Calculated properties

Crystal & System & Theory & Remark & Result \\
\hline
single O atom inserted into amorphous Ta$_{4}$N$_{5}$ & single cell, highest saddle point on the lowest-barrier percolation path, Ta neighbors at 1.96, 1.96 and 2.07 Å & r2SCAN & a learned potential made the glass; no mode is imaginary here, as the unstable one also moves the host & ν$_{min}$ of the three O modes (host fixed) 282 1/cm; second-highest of the three vibrational frequencies of O in the frozen host 678 1/cm; oxygen vibrational wavenumber in the fixed host (highest of three modes) 728 1/cm \\
subsurface interstitial O under the Cu(100) surface & 1.7 O atoms/nm², most stable site up to 2.15 Å deep & rev-vdW-DF2 & - & O local vibrational mode (LVM) frequency, lowest of three, host frozen 283 1/cm; O vibrational frequency (second highest of three modes, frozen lattice) 413 1/cm; ν$_{max}$(O) (highest of 3 modes, fixed host) 416 1/cm \\
transition state for O penetration into the Al-terminated RuAl(100) surface & 1.4 oxygen atoms nm⁻², on the path linking the energetically preferred shallow (≤ 2.15 Å) and deeper (2.15–4.3 Å) subsurface positions & rev-vdW-DF2 & - & smaller of the two oxygen normal-mode frequencies transverse to the reaction path with the host immobilized 617 1/cm; higher of the two O vibrational frequencies perpendicular to the path (host atoms fixed) 666 1/cm \\
interstitial O in the subsurface of Si-terminated tetragonal MoSi$_{2}$(112) & adsorbate density 4.8 O nm⁻² (4/cell), lowest-energy subsurface position of the weakest-bound atom for depths down to 2.15 Å, remaining adsorbates on the surface & rev-vdW-DF2 & - & O local vibrational mode (LVM) frequency, lowest of three, host frozen 367 1/cm; O vibrational frequency (second highest of three modes, frozen lattice) 481 1/cm; ν$_{max}$(O) (highest of 3 modes, fixed host) 626 1/cm \\